Calculated properties

[DFT-PBEsol] InLiO [C2/m]: mean distance from the Li site to its 2 nearest neighbours = 1.883 Å